DFT results

According to r²SCAN+rVV10, C16H14Ag4I5N (space group No. 7) has a CBM effective mass of 8.40 m_e.

According to r2SCAN meta-GGA, YScIr (space group No. 12) has a principal component of the electric field gradient at the yttrium site of -3.18 ×10²¹ V/m², an electric field gradient asymmetry η at the yttrium nucleus of 0.81, a principal component of the electric field gradient at the scandium site of -1.53 ×10²¹ V/m², an electric field gradient asymmetry η at the scandium nucleus of 0.61, a Sc quadrupolar coupling constant C_Q (absolute value) of 8.15 MHz and a highest ν_NQR(Sc) of 1.68 MHz.

According to r2SCAN meta-GGA, Cs3Na2CuAs2 (space group No. 194) has a band gap E_g neglecting spin-orbit coupling (r2SCAN) of 0.73 eV.

According to r²SCAN+U, Cu2NiSnO4 (space group No. 10) has a mean atomic volume of 12.2 A^3/atom.

According to r²SCAN+rVV10, Ba8P3NBr4 (space group No. 166) has a number of 4p electrons per bromine atom in filled states of 5.7 and a bromine 4p band centre (filled states only, valence band top at zero) of -4.23 eV.

According to r²SCAN+rVV10, CaSn2S4 (space group No. 40) has a ⟨q_Bader⟩(Ca) of 1.56 e, a ⟨q_Bader⟩(Sn) of 1.33 e and a ⟨q_Bader⟩(S) of -1.05 e.

According to r2SCAN meta-GGA, Pd5GeSb (space group P4/mmm) has a principal component of the electric field gradient at the germanium site of -0.52 ×10²¹ V/m², an electric field gradient asymmetry η at the germanium nucleus of 0.00, a Ge quadrupolar coupling constant C_Q (absolute value) of 2.47 MHz, a highest ν_NQR(Ge) of 0.412 MHz, a principal component of the electric field gradient at the antimony site of 2.59 ×10²¹ V/m² and an electric field gradient asymmetry η at the antimony nucleus of 0.00.

According to r2SCAN meta-GGA, Y3Mg2Pt3 (space group P63/mcm) has a small-sphere absorption in water over the 400–700 nm range of 23 μm²/μm³ and a small-sphere absorption in water over the 700–1350 nm range of 4.5 μm²/μm³.